{"compound": "the reaction N(CH3)2* → CH3NCH2* + H* on Ir(111)", "method": "rev-vdW-DF2", "stretched C-H bond length in the TS geometry (bond breaking) [Å]": 1.40, "magnitude of the imaginary frequency at the transition state in the rigid-slab approximation [cm-1]": 632, "q_ads(TS), net Bader charge [e]": -0.13, "zero-point vibrational energy correction to the forward reaction barrier [eV]": -0.11}
{"compound": "dissociation of adsorbed CH₃NH into adsorbed CH₂NH and H on Ru(0001)", "method": "rev-vdW-DF2", "stretched C-H bond length in the TS geometry (bond breaking) [Å]": 1.53, "magnitude of the imaginary frequency at the transition state in the rigid-slab approximation [cm-1]": 887, "q_ads(TS), net Bader charge [e]": -0.40, "zero-point vibrational energy correction to the forward reaction barrier [eV]": -0.15}
{"compound": "dissociation of adsorbed CH₃C(CH)NH₂ into adsorbed CH₃C(C)NH₂ and H on Rh(111)", "method": "rev-vdW-DF2", "stretched C-H bond length in the TS geometry (bond breaking) [Å]": 1.56, "magnitude of the imaginary frequency at the transition state in the rigid-slab approximation [cm-1]": 797, "q_ads(TS), net Bader charge [e]": -0.17, "zero-point vibrational energy correction to the forward reaction barrier [eV]": -0.13}
{"compound": "reaction MoCp(CO)2(NO)* → Mo(cyclo[CCHCHCHCH])(CO)2(NO)* + H* on Mo(321)", "method": "rev-vdW-DF2", "remark": "it probably has a faster way to split", "stretched C-H bond length in the TS geometry (bond breaking) [Å]": 1.51, "magnitude of the imaginary frequency at the transition state in the rigid-slab approximation [cm-1]": 1156, "q_ads(TS), net Bader charge [e]": -3.80, "zero-point vibrational energy correction to the forward reaction barrier [eV]": -0.21}
{"compound": "the reaction CH3CCH* → CH3CC* + H* on Al/Ni-terminated NiAl(110)", "method": "rev-vdW-DF2", "stretched C-H bond length in the TS geometry (bond breaking) [Å]": 1.58, "magnitude of the imaginary frequency at the transition state in the rigid-slab approximation [cm-1]": 825, "q_ads(TS), net Bader charge [e]": -1.02, "zero-point vibrational energy correction to the forward reaction barrier [eV]": -0.17}
{"compound": "dissociation of adsorbed CH₃NHCH into adsorbed CH₃NHC and H on Ni(111)", "method": "rev-vdW-DF2", "stretched C-H bond length in the TS geometry (bond breaking) [Å]": 1.52, "magnitude of the imaginary frequency at the transition state in the rigid-slab approximation [cm-1]": 664, "q_ads(TS), net Bader charge [e]": -0.16, "zero-point vibrational energy correction to the forward reaction barrier [eV]": -0.14}
{"compound": "the reaction CH3CH(CH2)CH3* → CH3C(CH2)CH3* + H* on Al-terminated RuAl(100)", "method": "rev-vdW-DF2", "stretched C-H bond length in the TS geometry (bond breaking) [Å]": 2.07, "magnitude of the imaginary frequency at the transition state in the rigid-slab approximation [cm-1]": 193, "q_ads(TS), net Bader charge [e]": -0.89, "zero-point vibrational energy correction to the forward reaction barrier [eV]": -0.13}
{"compound": "cyclo[C(CH₂CH₃)CH₂CH₂CH₂CH₂]* to cyclo[C(CH₂CH₃)CH₂CH₂CH₂CH]* + H* over Ru/Si-terminated CsCl-type RuSi(110)", "method": "rev-vdW-DF2", "stretched C-H bond length in the TS geometry (bond breaking) [Å]": 1.52, "magnitude of the imaginary frequency at the transition state in the rigid-slab approximation [cm-1]": 419, "q_ads(TS), net Bader charge [e]": 0.10, "zero-point vibrational energy correction to the forward reaction barrier [eV]": -0.17}
{"compound": "the reaction CH3CH* + O* → CH3C* + OH* on Co(0001)", "method": "rev-vdW-DF2", "stretched C-H bond length in the TS geometry (bond breaking) [Å]": 1.96, "TS H···O distance (bond formation) [Å]": 1.47, "magnitude of the imaginary frequency at the transition state in the rigid-slab approximation [cm-1]": 1001, "q_ads(TS), net Bader charge [e]": -1.09, "zero-point vibrational energy correction to the forward reaction barrier [eV]": -0.11}
{"compound": "the reaction cyclo[C(CH2CH3)CH2CH2CHCH]* → EtCpH* + H* on Co/Si-terminated CoSi2(110)", "system": "EtCpH: 1-ethylcyclopentadiene", "method": "rev-vdW-DF2", "stretched C-H bond length in the TS geometry (bond breaking) [Å]": 1.59, "magnitude of the imaginary frequency at the transition state in the rigid-slab approximation [cm-1]": 873, "q_ads(TS), net Bader charge [e]": -0.74, "zero-point vibrational energy correction to the forward reaction barrier [eV]": -0.16}
{"compound": "CH₃C(O)NCH₂* + O* → CH₃C(O)NCH* + OH* step on the (111) surface of Cu", "method": "rev-vdW-DF2", "stretched C-H bond length in the TS geometry (bond breaking) [Å]": 1.37, "TS H···O distance (bond formation) [Å]": 1.26, "magnitude of the imaginary frequency at the transition state in the rigid-slab approximation [cm-1]": 1458, "q_ads(TS), net Bader charge [e]": -1.37, "zero-point vibrational energy correction to the forward reaction barrier [eV]": -0.16}